First-principles data

compound, space group, system, theory, remark, result
BaCo2Si, P63/mmc, -3.6% biaxial strain in the (0001) plane, HSE, -, electronic density of states near the Fermi level (within about 0.2 eV) 0.299 states/eV per atom; spin polarization P close to the Fermi level -8.08 %; max. atomic spin moment m_s 1.750 μB
1T-TiSe2, P-3m1, +1.5% uniaxial strain along [11-20], LDA+SOC, -, electronic density of states near the Fermi level (within about 0.2 eV) 0.345 states/eV per atom; mean Fermi velocity ⟨v_F⟩ 3.397 10⁵ m/s
Co₂Al₂Ge, P3̄m1, -, LDA (VWN), -, electronic density of states near the Fermi level (within about 0.2 eV) 0.621 states/eV per atom
Ni2Al3, I4/mmm, -, HSE, -, electronic density of states near the Fermi level (within about 0.2 eV) 0.184 states/eV per atom
La₃AuN₃, P4/mmm, +0.75% [100] uniaxial strain, SOGGA, -, electronic density of states near the Fermi level (within about 0.2 eV) 0.262 states/eV per atom; ΔE vs. the undeformed cell 0.443 meV/atom; uniaxial tensile stress (negative in compression) 1.156 GPa
Co₆Cu, C2/m, -, SOGGA11, -, electronic density of states near the Fermi level (within about 0.2 eV) 1.153 states/eV per atom; spin polarization P close to the Fermi level -70.40 %; max. atomic spin moment m_s 1.597 μB
CoNiCl₆, P3̄1m, +2% [0001] uniaxial strain, DFT-LDA, "doubtful: the average over energy may be far from the value at the Fermi level itself, and can even change the other way", electronic density of states near the Fermi level (within about 0.2 eV) 0.524 states/eV per atom
Au₆In₂SnSb, Pmm2, -, optB86b-vdW, -, electronic density of states near the Fermi level (within about 0.2 eV) 0.403 states/eV per atom